LaYCu<sub>2</sub>Sb<sub>4</sub> in P4mm, #99 by GGA-PBEsol => ΔH<sub>f</sub> -0.71 eV/atom
Na2TaNbO6 in R3 by LDA (remark: doubtful: it includes the strain energy of another functional's geometry) => ΔH<sub>f</sub> -2.89 eV/atom
SnZnO<sub>2</sub> in P4mm, #99 by PBE+D3(BJ) (remark: without LO-TO splitting) => maximum zone-center phonon frequency (no LO-TO splitting) 513 1/cm
VHfTaSe<sub>6</sub> in P3m1, #156 by LDA => N(E) within ~0.2 eV of E<sub>F</sub> 0.518 states/eV per atom, spin polarization around the Fermi energy 10.72 %, largest local spin magnetic moment μ<sub>spin</sub> 0.876 μB
Bi<sub>2</sub>Te<sub>2</sub>Se, 2D sheet, under an in-plane biaxial strain of +0.75% by LDA => harmonic average of the effective mass of holes over crystal directions 0.527 m_0, E<sub>strain</sub> 0.631 meV/atom, mean in-plane stress (σ<sub>xx</sub> + σ<sub>yy</sub>)/2 (negative in compression) 0.594 N/m
CaNi<sub>2</sub>Ge<sub>2</sub> in I4/mmm, #139 by MACE-MPA-0 (machine-learned potential) => ΔH<sub>f</sub> -0.55 eV/atom
ordered AuGaSe<sub>0.5</sub>Te<sub>1.5</sub> in Pmm2, #25, P = 4.5 GPa by PET-OMat-S (machine-learned potential) => average volume per atom 22.5 Å³ per atom
ordered Ga<sub>0.75</sub>Al<sub>0.125</sub>In<sub>0.125</sub>P in Pm, #6, uniaxial [010] strain of -1.6% by GGA-PBE => CBM effective mass 0.12 m_0
corundum-type In<sub>2</sub>O<sub>3</sub> in R-3c, #167, uniaxial [11-20] strain of +2.25% by GGA-PBEsol => calculated band-gap energy 1.01 eV; vs experimental value: unstrained In2O3 (corundum type, R-3c): band gap = 3.0 eV (approximate)
ZrPtSe<sub>2</sub>Te<sub>2</sub>, 2D sheet, under an in-plane biaxial strain of +3% by GGA-PBEsol (remark: doubtful) => ionization energy 5.01 eV
CsH2SbO4 in P21, -0.75% biaxial strain in the (001) plane by MACE-MPA-0 (machine-learned potential) => E<sub>strain</sub> 0.280 meV/atom, average in-plane normal stress (+ tensile, − compressive) -0.323 GPa
ordered In<sub>0.5</sub>Al<sub>0.5</sub>Sb in P-4m2, #115, P = 2 GPa by GW (G0W0 from LDA) => calculated band-gap energy 1.20 eV
ordered InSe<sub>0.25</sub>S<sub>0.75</sub> in Pm, #6, under +3.6% shear between [001] and [010] by GGA-PBEsol (remark: doubtful: the k-points may have missed a band edge, or a crossing of bands) => CBM effective mass 0.32 m_0
Sr<sub>2</sub>TiPbO<sub>6</sub> in Fm-3m, #225, fixed Ba<sub>2</sub>TiPbO<sub>6</sub> cell by HSE => calculated band-gap energy 2.86 eV
TaCd<sub>3</sub> in Pm-3m, #221, +1% isotropic strain within the (001) plane by r²SCAN => N(E) within ~0.2 eV of E<sub>F</sub> 0.357 states/eV per atom, Fermi velocity averaged over the Fermi surface 5.461 10⁵ m/s, E<sub>strain</sub> 1.498 meV/atom, average in-plane normal stress (+ tensile, − compressive) 1.396 GPa
ordered Sc<sub>0.5</sub>Ga<sub>0.25</sub>Al<sub>0.25</sub>N in Cm, #8, -3% isotropic strain within the (001) plane by GGA-PBE => average volume per atom 10.1 Å³ per atom